Computed values

Formula & Method & Remark & Result \\
\hline
Co(10-10)/SnS2 monolayer & r²SCAN+rVV10 with HSE06 band edges & the sheet didn't stay whole; this method failed a lab check: a barrier's change between two contacts, against spectra & electron barrier 0.816 eV; hole barrier 1.647 eV \\
BaZr0.75Sn0.25O3/BaSn0.5Ti0.5O3 on BaSn0.5Ti0.5O3(001) & a dielectric-dependent hybrid + spin-orbit coupling & this method failed a lab check: barrier for electrons & electron barrier from the first layer into the second -0.803 eV \\
InAs(100) with a ZrNi2Ga overlayer & DFT (r2SCAN) & - & interface energy 0.44 J/m² \\
rhombohedral AlF3(11-20) on face-centered cubic Au(110) & r²SCAN+rVV10 & this method missed its lab check & electronic permittivity of the film along the normal 1.98 \\
amorphous Si3N4 on InAs & dielectric-dependent PBE0 & a learned potential made the glass; this method failed its lab check & calculated insulator gap 4.655 eV \\
monoclinic Co2Al9(101) on wurtzite-stannite Cu2HgSiSe4(110) & r²SCAN+rVV10 & this method failed a lab check: work of separation & work of separation 1.08 J/m² \\
ScH2 on Cd2SeTe(001) & r²SCAN with HSE06 band edges & this method failed its lab check & electron barrier -0.07 eV; hole barrier 1.17 eV \\
interface of GaAs1−xSbx (x = 0.375) with InxGa1−xAs (x = 0.75), (001) orientation, at the in-plane lattice constant of InP & HSE06 + spin-orbit coupling & - & electron barrier from the first layer into the second -0.473 eV; hole barrier from the first layer into the second 0.285 eV; calculated first layer's gap 0.637 eV; calculated second layer's gap 0.448 eV \\